Task: estimate the PBEsol + Landauer transport result for the (41-52) twin boundary in WC-type WC (remark: the same calculation in r2SCAN missed its lab check on pure metals' clean boundaries).
Answer: areal resistance 7.14 fΩ m², R̄ 68.6 % and area-normalised Landauer conductance, G/A 0.09607 ×10¹⁵ S/m²

Q: What does r²SCAN give for Co at the Hf position in monoclinic HZO (HfZrO4) (Pc, monoclinic) (atomically ordered alloy, global-minimum geometry for each charge state q) (remark: not checked against measurements)?
A: The (-1/-2) charge transition level above the VBM is 1.61 eV, the pressure dependence of the (-1/-2) level above EV, d(ET − EV)/dP is 19 meV/GPa and the shift per unit pressure of the (-1/-2) trap depth measured from the conduction band edge, EC − ET is -6 meV/GPa.

Q: What does harmonic transition-state theory on r2SCAN+rVV10//rev-vdW-DF2 give for the dissociation of MoO2(NH3)Br2* into MoO2Br2* and NH3* on Mo/N-terminated β-Mo2N(001) (remark: the same calculation in rev-vdW-DF2 missed its lab check on barriers)?
A: The log10(kf/s⁻¹) at 200 °C is 4.0, the log10(kf/s⁻¹) at 300 °C is 5.7 and the log10(kf/s⁻¹) at 400 °C is 7.0.

Task: estimate the r2SCAN+rVV10 result for SiMeCl3 adsorbed on Ru(0001), with a full layer of H in fcc hollows (coverage 0.99 per nm², intact).
Answer: substrate deformation energy E_def,sub 0.00 eV, adsorbate strain energy (distortion/interaction analysis) 0.00 eV, adsorbate-surface interaction energy relative to the deformed fragments -0.44 eV and nonlocal vdW term of the adsorption energy -0.35 eV

Q: What does ωB97M-V//ωB97X-D3(BJ) give for the gas-phase dissociative electron attachment e⁻ + GeCl3(NSi2H6) → GeCl2(NSi2H6)⁻ + Cl (remark: not checked against measurements)?
A: The 0 K thermochemical limit for the reaction is 0.26 eV.

Q: What does ωB97M-V//ωB97X-D3(BJ) give for gaseous AlMe2(NHMe) (name: dimethyl(methylamido)aluminium) (remark: not checked against measurements)?
A: The adiabatic ionization potential is 8.20 eV.

Task: estimate the rev-vdW-DF2//r2SCAN+rVV10 result for a neutral Zn atom on Ga's site in pristine mixed-dimer-terminated GaP(001)-2×4 (surface supercell of 2.36 nm²) (remark: r2SCAN+rVV10 missed its lab check).
Answer: energy change on moving the atom from the sixth layer to the top layer 0.14 eV, segregation energy from the sixth atomic layer to the second atomic layer (a fourfold site next to one cation) (negative if favourable) -0.04 eV, segregation energy from the sixth atomic layer to the second atomic layer (a fourfold site next to two cations) (negative if favourable) -0.03 eV, segregation energy from the sixth atomic layer to the second atomic layer (a threefold site next to one cation) (negative if favourable) -0.27 eV and E_seg, 6th → 4th layer (negative if favorable) -0.18 eV

Task: estimate the r²SCAN result for Al0.67Sc0.33N (wurtzite), Ga content 16.7% of cation sites ((0001) growth plane, +3% biaxial strain, one quasi-random Al24Sc16Ga8N48 simulation cell, free of domain walls) (remark: not checked against measurements).
Answer: e33 3.29 C m⁻², e31 -0.57 C m⁻², e15 -0.06 C m⁻² and effective e31 of a clamped film -3.07 C m⁻²

Q: What does ωB97M-V//r2SCAN+rVV10 give for the reaction O-H* + SiMe3(OMe) → O-SiMe3* + MeOH (first ligand exchange) on a-SiO2 with 4.1 OH/nm² (surface supercell of 1.45 nm²) (remark: r2SCAN+rVV10 missed its lab check on barriers; one patch of a glass that a learned potential made)?
A: The Ea (relative to the adsorbed state) is 1.46 eV, the transition state energy with respect to the isolated reactants is 0.37 eV, the ΔE‡_rev (adsorbed products) is 1.25 eV and the effective energy barrier including the desorption step (largest climb from any state to any later state) is 1.46 eV.

Q: What does scalar-relativistic LDA give for an isolated pair of neutral K and Ni atoms (lowest electronic state found, relative to the separate atoms) (remark: not checked against measurements)?
A: The interaction energy ΔE_int at 1.8 Å is -1.020 eV, the interaction energy ΔE_int at 2 Å is -1.434 eV and the interaction energy ΔE_int at 2.2 Å is -1.583 eV.

Q: What does rev-vdW-DF2//r2SCAN+rVV10 give for the reaction N(g) → N(surface) on N-covered NiAl(110) at a coverage of 17.3 N atoms/nm², starting from the clean surface (cell area 0.92 nm²) (remark: r2SCAN+rVV10 missed its lab check; a rebuilt layer, which a real surface needn't reach)?
A: The average ΔE of reaction over the coverage range from zero to the present coverage is -5.63 eV.

Task: estimate the rev-vdW-DF2 on r2SCAN+rVV10 geometries result for one Hf atom on free-standing monolayer h-BN with a six-atom hole (one ring) whose 6 rim atoms each carry one H (remark: the same calculation in r2SCAN+rVV10 missed its lab check; a lower state that displaces an atom of the sheet isn't counted).
Answer: E_ads at the most favorable site, referenced to the isolated atom, positive for binding 1.14 eV and energy change from an adatom on the pristine sheet to the most stable site -0.36 eV

Task: estimate the r2SCAN-D4/SMD//B3LYP-D4 with 12 explicit outer waters result for the aqueous equilibrium [GeCl4(OH)(H2O)]⁻ ⇌ [GeCl4(OH)2]²⁻ + H⁺ (remark: the same calculation in ωB97M-V/SMD missed its lab check; the method's mean absolute error on like measurements is 2.6 log units; a species often fell apart among outer waters).
Answer: −log Ka at 25 °C 2.5

Task: estimate the r2SCAN with spin–orbit coupling + Boltzmann transport with a constant mean free path result for LaNiPO (P4/nmm) (r2SCAN structure) (remark: not checked against measurements).
Answer: transverse ordinary magnetoresistance Δρ/ρ0 (three-axis mean, B × mean free path = 100 T·nm) 0.46 %, transverse ordinary magnetoresistance Δρ/ρ0 (three-axis mean, B × mean free path = 1000 T·nm) 27 %, longitudinal orbital MR ratio [ρ(B) − ρ(0)]/ρ(0) at Bℓ = 100 T nm, three-axis mean 0.14 % and longitudinal orbital MR ratio [ρ(B) − ρ(0)]/ρ(0) at Bℓ = 1000 T nm, three-axis mean 4.4 %

Task: estimate the B2GP-PLYP-D3(BJ)//ωB97X-D3(BJ) result for electron-induced heterolytic cleavage of gas-phase CoI into the Co cation and the I anion (remark: not checked against measurements).
Answer: 0 K thermochemical limit for the reaction 7.34 eV

Task: estimate the detailed balance with unit sticking on rev-vdW-DF2 result for ZrCl3 adsorbed on Si-terminated ZrSi2(021) (axes c < a < b) (remark: this method missed its lab check on binding energies).
Answer: log10 of the rate constant for desorption in s⁻¹ at 200 °C -18.0, log10 of the rate constant for desorption in s⁻¹ at 300 °C -11.8 and log10 of the rate constant for desorption in s⁻¹ at 400 °C -7.5

Task: estimate the r2SCAN+rVV10 with HSE06 band edges result for C at the Se position in monoclinic arsenic triselenide (As2Se3) (C2/m, monoclinic) (at the 4i position with 3 As nearest neighbours at 2.64 Å on average) (remark: a further charge may be stable; this method missed its lab check).
Answer: highest stable charge state 0.00 e and lowest stable charge state q -4 e

Task: estimate the r2SCAN+rVV10 result for a surface O atom (bonded to H and Si, and to Ta of the adsorbate; donating an H bond to O; 0.1 Å below the adsorbate-free surface's top heavy atom) beside intact adsorbed TaCl5 on Si(100)-(2×1) with one OH and one H coadsorbed on each dimer in a non-alternating arrangement along the row (θ = 0.85 nm⁻²).
Answer: oxygen–hydrogen bond length 1.00 Å, oxygen–silicon bond length 1.74 Å, length of the O-Ta bond to the adsorbed species 2.16 Å and H···A contact length of the donated hydrogen bond (A = O) 1.73 Å

Task: estimate the ωB97M-V//ωB97X-D3(BJ) result for gaseous Mg(NMe2) (name: (dimethylamido)magnesium).
Answer: energy change of the anion on relaxation from the neutral geometry -0.07 eV

Q: What does r2SCAN+rVV10 give for Sr-site-substituted SrTiO3 in the perovskite structure (1 Ba per 4 f.u.) ((110) film at -2% biaxial strain, space group Pmm2, pseudocubic axes a ≤ b) (remark: not checked against measurements; for one orientation of the dopants; its symmetry isn't settled)?
A: The unit-cell edge length a is 3.912 Å, the b-axis length is 3.912 Å, the cell parameter along the c axis is 3.846 Å, the Vf.u. is 58.82 Å³, the ⟨B–X–B⟩ angle (B = octahedral cation, X = bridging anion) is 175.5 degrees and the largest absolute difference between a cell angle and 90° is 1.9 degrees.

Task: estimate the GGA-PBEsol result for RP-phase Ca2ZrO4 (Pbca (No. 61), (001) film strained biaxially by 0%) (remark: not checked against measurements).
Answer: energy of the strained cell relative to the stress-free cell 10.0 meV per formula unit and average biaxial stress (+ tensile, − compressive) 0.0 GPa

Q: What does HSE06 give for F on C's site in C (Fd-3m) (net spin 2 μB at charge -1 and 1 μB at charge -2)?
A: The (-1/-2) charge transition level above the VBM is 5.15 eV and the (-1/-2) charge transition level below the CBM is 0.14 eV.

Task: estimate the LAK on r2SCAN geometries result for an O atom (bonded to 3 In and 1 Zn at 2.08 to 2.21 Å) in amorphous mixed oxide of indium, gallium and zinc in the atomic proportions 10:1:1 (non-defective cell, melt-quench realization 2) (remark: such values missed their lab check; a learned potential made the glass).
Answer: oxygen-17 quadrupolar coupling C_Q 2.63 MHz

Q: What does r2SCAN+rVV10 give for the etch step (*N)2(*NH)SiCl + H2O(g) → (*N)2SiCl(OH)···*NH2 (H2O adding across the Si-N back bond (to *NH)) on β-Si3N4(0001) with NH2 and NH coverages of 6.0 and 6.0 nm⁻² (in-plane cell area of 1.50 nm²) (remark: not checked against measurements)?
A: The adsorption energy E_ads before reaction (negative = exothermic) is -0.44 eV and the ΔE_rxn (separated reactants → product, best site found) is 0.96 eV.

Q: What does r2SCAN + T-matrix and Boltzmann transport give for Al at the Ga position in wurtzite gallium nitride (P6_3mc, hexagonal) (neutral point defects, number density 1·10²⁰ cm⁻³) (remark: this method missed its lab check)?
A: The average inverse relaxation time for phonon-defect scattering at 1 THz (mass term only) is 0.016 ns⁻¹, the average inverse relaxation time for phonon-defect scattering at 1.5 THz (mass term only) is 0.082 ns⁻¹, the average inverse relaxation time for phonon-defect scattering at 2 THz (mass term only) is 0.25 ns⁻¹, the average inverse relaxation time for phonon-defect scattering at 3 THz (mass term only) is 1.3 ns⁻¹, the average inverse relaxation time for phonon-defect scattering at 4 THz (mass term only) is 4.6 ns⁻¹ and the average inverse relaxation time for phonon-defect scattering at 6 THz (mass term only) is 35 ns⁻¹.

Task: estimate the HISS result for Sb on Al's site in alpha-Al2O3 (R-3c) (net spin 1 μB at charge +1 and 0 μB at charge 0) (remark: one charge is never the lowest (negative U)).
Answer: mass-weighted displacement ΔQ between charge states +1 and 0 2.01 amu^½ Å and maximum ionic displacement between the +1 and 0 charge states 0.14 Å

Q: What does r²SCAN give for Mg on Hf's site at the I2 stacking fault on (0001) in Hf (P63/mmc) (remark: this method missed its lab check)?
A: The Δγ per 1% of sites (dilute random solution estimate) is -11.2 mJ/m².

Task: estimate the r²SCAN result for a Si dangling bond (three O back bonds) near the interface of SiO2 with the polar faces of 4H-SiC (4.6 Å into the amorphous SiO2 from interface 1, the Si face, (0001), of 4H-SiC against SiO2, total charge 0, reaction: Si-H + H2O → Si-OH + H2) (remark: one path at one site in one model; not checked against measurements).
Answer: ΔE‡ (forward) 1.81 eV, reverse barrier 2.57 eV and reaction energy -0.75 eV

Task: estimate the r²SCAN result for an O atom (bonded to 3 In; 2.82 Å from the defect) at an O vacancy (charge 0; the missing O was bonded to 3 In; nearest metals In at 1.5 Å, In at 2.0 Å, In at 2.3 Å, In at 3.4 Å and In at 3.6 Å) in In2O3 with an amorphous structure (remark: such values missed their lab check; a learned potential made the glass; it may ionize in a larger cell).
Answer: oxygen-17 quadrupolar coupling C_Q 4.38 MHz and quadrupolar asymmetry 0.81

Task: estimate the HSE06 on r2SCAN geometries result for an H atom (neighbours Zn at 1.71 Å (which has 4 O), Zn at 1.86 Å (3 O); nearest O at 2.41 and 2.43 Å) with the most spin in its sphere at interstitial H (charge 0; as H on metal; nearest metals Zn at 1.7 Å, Zn at 1.9 Å, Zn at 2.7 Å, In at 2.8 Å and Zn at 2.8 Å) in amorphous mixed oxide of indium, gallium and zinc in the atomic proportions 1:3:2 (remark: a learned potential made the glass; this form is never the stable one in HSE06).
Answer: atomic s spin population ρs in the PAW sphere 0.239 electrons

Q: What does ωB97M-V/SMD//B3LYP-D4 give for the aqueous cleavage of the Ge-F bond of [GeF4-F]⁻ by acid hydrolysis with H3O⁺ (3 further explicit waters, etchant at 1 mol/L, associative path) (remark: this method missed its lab check; a structure keeps a stray imaginary mode)?
A: The ΔG of TS1 for Ge-O bond formation at 25 °C with respect to the separate reactants is 33.3 kJ mol⁻¹.

Q: What does r²SCAN give for a freestanding NW (wire axis ∥ [100], D = 0.98 nm) of cubic rhodium (Rh) (Fm-3m, cubic) (21 atoms per unit cell) (remark: not checked against measurements; magnetic here, unlike the bulk, perhaps spuriously)?
A: The energy per atom relative to the bulk crystal at 0 K is 0.984 eV per atom and the excess energy normalized by the nominal surface area at 0 K is 2.82 J m-2.